formula & case & method & remark & result \\
\hline
one copper atom incorporated on the aluminum sublattice of NiAl at 4.2 Å below the Al/Ni-terminated (110) face & - & BEEF-vdW on rescaled rev-vdW-DF2 geometries & the same calculation in rev-vdW-DF2 missed its lab check on pure metals & E$_{sub}$ (Cu replacing Al, solid Cu and Al as references) 1.09 eV \\
gas-phase reaction MoCp2 + SiH3OH → MoH(OSiH3)Cp2 & second reactant: a molecular model of a lone silanol, in its smallest model; surface modeled: silica & PW6B95-D3(BJ)//ωB97X-D3(BJ) & not checked against measurements & ΔH‡ (298 K, triplet path, vs. separated reactants) 96.2 kJ/mol \\
Te-doped tetragonal HfO$_{2}$ (P42/nmc) with 3.12% of the cation sites substituted & stress-free, one quasi-random Hf31TeO64 cell & HSE & not checked against measurements; the tetragonal cell is distorted, and is tetragonal only on average; the cell is held, and may deform if free & mean optical dielectric constant 4.46 \\
reaction Ru(tmm)(CO)3(g) + 5/2 HCHO(g) → Ru(s) + 2 C2H4(g) + 11/2 CO(g) + 3/2 H2(g) & tmm: trimethylenemethane & ωB97M(2) with measured sublimation enthalpies & the same calculation in ωB97M-V missed its lab check & Δ$_{r}$H(298 K) 2.12 eV \\
gas-phase reaction HfCpCl3 + C6H5OH → Hf(OC6H5)Cl3 + CpH & second reactant: a molecular model of a phenolic hydroxyl; surface modeled: an oxidised carbon mask, or a resist & PBE0-D3(BJ)//ωB97X-D3(BJ) & not checked against measurements & ΔH of reaction at 298 K 25.0 kJ/mol \\
a-InGaZnO$_{4}$ & In atom (bonded to 4 O; 3.73 Å from the defect) at an O vacancy (charge 0; the missing O was bonded to 2 In and 1 Ga; nearest metals Ga at 1.7 Å, In at 1.9 Å, In at 2.7 Å, In at 3.5 Å and In at 3.6 Å) & LAK on r²SCAN geometries & such values missed their lab check, which had only other elements; a learned potential made the glass & ¹¹⁵In NMR quadrupolar coupling parameter C_Q -167 MHz \\
polar orthorhombic ZrO$_{2}$ (space group 29) with cation-site Nd at 6.25% and compensating O vacancies on 1.56% of the O sublattice & stress-free, one quasi-random Zr30Nd2O63 cell & r²SCAN+rVV10 & - & crystallographic density 6.073 g/cc; effective polar phonon frequency ω$_{eff}$ 294 cm-1 \\
amorphous Si3N4 with 4.3 NH2 and 4.3 NH per nm² & reaction N-H* + SiMe2(tBu)(NMe2) → N-SiMe2(tBu)* + HNMe2 (SiMe2(tBu)(NMe2) = (tert-butyl)(dimethylamino)dimethylsilane), 1.16 nm² cell, gas at 10 Pa & transition-state theory on rev-vdW-DF2//r²SCAN+rVV10 & this method missed its lab check on sticking probabilities; its edge-sharing tetrahedra may be unusually reactive; one patch of a glass that a learned potential made; the slab has a lower form & log10 of the net rate per site in s⁻¹ at 150 °C, ignoring competing reactions -15.0; log10 of the net rate per site in s⁻¹ at 250 °C, ignoring competing reactions -12.7; log10 of the net rate per site in s⁻¹ at 350 °C, ignoring competing reactions -11.2; log10 of the net rate per site in s⁻¹ at 450 °C, ignoring competing reactions -10.1 \\
SiMeCl3 adsorbed on hydroxylated monoclinic HfO2(-111), with 2.3 terminal OH and 2.3 bridging OH per nm² & coverage 0.76 per nm², intact & r²SCAN+rVV10 & at best metastable, as a reacted form is lower in r2SCAN+rVV10 & net charge of the adsorbed species by Bader partitioning 0.07 e; vacuum level shift upon adsorption 0.06 eV \\
product complex of the gas-phase ligand exchange Ir(acac)(CO)2 + AlH(CH3)2 → IrH(CO)2 + Al(acac)(CH3)2 & singlet; acac: acetylacetonate & ωB97X-D3(BJ) & - & ΔS with respect to the free reactants at 298 K and 1 bar -180.3 J/(mol K); Hirshfeld charge of the first reactant fragment 0.00 e \\
gaseous PtI2⁺ & doublet, cation of: platinum diiodide & ωB97X-D3(BJ) & the ion may have a lower form & harmonic frequency 1 of 3 (lowest to highest) 60 cm-1; harmonic frequency 2 of 3 (lowest to highest) 230 cm-1; harmonic frequency 3 of 3 (lowest to highest) 266 cm-1 \\
Mo-terminated A15 Mo3Al(001) / 4 atomic planes of hcp Ru(0001) / Mo-terminated A15 Mo3Al(001) junction & listed from the bottom up, matched at 4:15:4 surface cells, strained by up to 2.3%, each crystal's close-packed rows turned from the last one's by 14° then 14° & LAK + Landauer transport & the same calculation in r2SCAN missed its lab check on sharp joins of pure metals; an idealized interface; a layer is distorted or partly rebuilt; a lower structure may exist & resistance-area product 3.52 fΩ m²; average reflection probability R 66.7 %; area-normalized Landauer conductance 0.1892 ×10¹⁵ S/m² \\